Crystal; Symmetry; System; Theory; Remark; Result
hexagonal La2O3; #164; F(O)-Al(La) complex, charge 0, spin 1/2, on the O site with 6 La at a mean 2.73 Å, about C1 symmetry, nucleus: La with 6 O at 2.34 to 2.94 Å and 1 F at 2.72 Å, with the most spin; r2SCAN on HSE06 geometries; the cell is far too small for this state; atomic spin population (Voronoi partitioning) 0.137 electrons
BH adsorbed on Rh(100); -; A = 1.16 nm²; rev-vdW-DF2; -; "surface work function at 0.9 adsorbates/nm² 5.39 eV; layer-averaged Bader charge of the adsorbates at a surface density of 0.9 nm⁻² 0.11 e; surface work function at 2.6 adsorbates/nm² 5.41 eV; layer-averaged Bader charge of the adsorbates at a surface density of 2.6 nm⁻² 0.12 e; surface work function at 5.2 adsorbates/nm² 5.42 eV; layer-averaged Bader charge of the adsorbates at a surface density of 5.2 nm⁻² 0.11 e"
CCCC on the Sc/Si-terminated ScSi(010) surface (c < a < b setting); -; -; rev-vdW-DF2; -; "minimum adsorbate–surface C–Sc distance 2.29 Å; longest C-C bond length in the adsorbate 1.36 Å"
amorphous In-Ga-Zn oxide (In:Ga:Zn = 2:3:1); -; "O atom (bonded to 3 In and 1 Zn; 3.06 Å from the defect) at an O vacancy (charge 0; the missing O was bonded to 2 In and 2 Ga; nearest metals Ga at 1.6 Å, In at 1.8 Å, In at 2.5 Å, Ga at 2.8 Å and Zn at 2.9 Å)"; HSE06 on r2SCAN geometries; "such values missed their lab check; a learned potential made the glass"; ¹⁷O quadrupolar coupling constant C_Q 3.16 MHz
rutile TiO2; P42/mnm; Os on Ti's site, charge +2, spin 1, about C2h symmetry, nucleus: Ti with 6 O at 1.84 to 2.09 Å, 3.05 Å from the atom with the most spin, mean of 2 alike; HSE; not checked against measurements; "CQ(⁴⁷Ti) -15.2 MHz; η 0.62"
Nb in place of one Ti atom 0.2 Å below the TiN(100) surface; -; -; r2SCAN+rVV10 on rescaled rev-vdW-DF2 geometries; "the same calculation in rev-vdW-DF2 missed its lab check on pure metals; reference state: run without spin, though it may be magnetic"; energy change on moving the impurity to this site from an equivalent site 4.2 Å below the surface -0.21 eV
α-quartz SiO2; #154; H(i)-P(Si) complex, spin magnetic moments of 1 and 0 μB in charge states +1 and 0, respectively, metastable in charge state 0; r²SCAN; "it has rearranged away from the named sites; one charge is never the lowest (negative U); such values missed their lab check"; "reorganization energy in charge state +1, from the optimized geometry of charge state 0 1.66 eV; reorganization energy in charge state 0, from the optimized geometry of charge state +1 2.00 eV"
Mo-for-Si substitution at the Σ5 (310)[001] STGB of fluorite CoSi2; -; one solute per 0.89 nm² of boundary area; GGA-PBEsol; "not checked against measurements; the fracture surfaces are metastable"; Rice-Wang strengthening energy per solute atom (positive = strengthening, negative = embrittling), solute in its most stable site on either fracture surface -1.34 eV
Zn_4 cluster supported on a MoTe2 monolayer; -; minimum-energy piled-up or vertical arrangement; r2SCAN+rVV10; -; "minimum Zn–Zn distance within the cluster 2.57 Å; shortest distance to a surface Te atom 3.09 Å; sum of the Bader charges of the cluster atoms 0.12 e; Hirshfeld net spin population N↑ − N↓ of the cluster 0.0 μB; adhesion energy relative to the free cluster frozen in its supported geometry (positive = bound) 0.64 eV"
wurtzite AlN; P63mc; C on N's site next to Hf on Al's site, charge -1, spin 1/2, about Cs symmetry, nucleus: Al with 4 N at 1.90 to 1.94 Å, 2.95 Å from the atom with the most spin, mean of 2 alike; PBEsol on HSE06 geometries; the isotropic part lacks core polarization; "a_iso(²⁷Al) 31.1 MHz; ²⁷Al anisotropic hyperfine constant b (A∥ = a + 2b) 8.42 MHz"
the aqueous cleavage of the Si-C bond of Si(OH)F2-CH2SiH3 (a cluster model of SiC or SiCO) by NH2O⁻; -; 3 further explicit waters, etchant at 1 mol/L, associative path; ωB97M-V/SMD//B3LYP-D4; this method missed its lab check; "ΔG(separated reactants → reactant complex) at 25 °C -38.9 kJ mol⁻¹; Gibbs energy of the first transition state relative to the separated reactants (2 Si-O bonds form and H transfer, 25 °C) 61.1 kJ/mol; free energy of the adduct intermediate relative to the isolated reactants at 25 °C 6.0 kJ mol⁻¹; free energy of the second transition state (Si–C bond breaking and hydrogen transfer) relative to the isolated reactants at 25 °C 72.4 kJ mol⁻¹; free energy of the product complex with respect to the isolated reactants at 25 °C -124.1 kJ mol⁻¹"
La,W-codoped polar orthorhombic ZrO2 (Pca2₁) with 6.25% La and 3.12% W on the cation sites; -; zero external stress, single Zr29La2WO64 SQS cell, concerted ferroelectric switching by O migration across the cation layers via Pbcm; DFT-LDA; "the same calculation in r2SCAN+rVV10 missed its lab check; real films switch at far lower fields"; "theoretical intrinsic coercivity from the steepest slope of the polarization-reversal path, forward 14.6 MV/cm; Ec (intrinsic, max. path slope, backward) 14.6 MV/cm"
amorphous InGaZnO4 with 6.9 OH/nm²; -; "band of the In-O stretch of O bonded to two Ga and In (mixed with the Ga-O stretch of O bonded to two Ga and In; skeletal bend at Ga bonded to five O; one mode per cell) at the reacting site before the step O-GaMe2* + H2O → O-GaMe(OH)* + CH4 (earlier: GaMe3 binds at O-H and loses Me as CH4), simulation cell of 1.2 nm²"; r2SCAN+rVV10; "such values missed their lab check in r2SCAN+rVV10; one small patch, and a learned potential made the glass"; "harmonic wavenumber 672 1/cm; vibrational wavenumber in the harmonic approximation with hydrogen exchanged for deuterium 681 1/cm"
cubic Y2O3; Ia-3; Bi on Y's site, on the Y site with 6 O neighbours at a mean 2.28 Å, net spin 1 μB at charge -1 and 0 μB at charge -2, in a metastable form at charge -1; HSE; "one charge is never the lowest (negative U); such energies were too low in their lab check"; vertical optical ionization energy, electron to the conduction band, initial charge state -2 2.36 eV
bixbyite In2O3; Ia-3; Mo on In's site, charge +1, spin 1, on the In site with 6 O at a mean 2.19 Å, about C2 symmetry, nucleus: In with 6 O at 2.13 to 2.26 Å, 3.38 Å from the atom with the most spin, mean of 2 alike; PBEsol on HSE06 geometries; -; "quadrupolar coupling constant CQ of ¹¹⁵In 114 MHz; atomic spin population (Voronoi partitioning) 0.013 electrons"
fourth intermediate in the aqueous cleavage of the Si-N bond of SiF3-N(SiH3)2 (a cluster model of silicon nitride) by water; -; "2 further explicit waters, in pure water, associative path; at this point: adduct"; B3LYP-D4/C-PCM; -; "d(Si–N) for the bond to the leaving group 1.968 Å; new-bond length d(Si–O) 1.656 Å; entering group–reaction centre–leaving group bond angle 87 deg"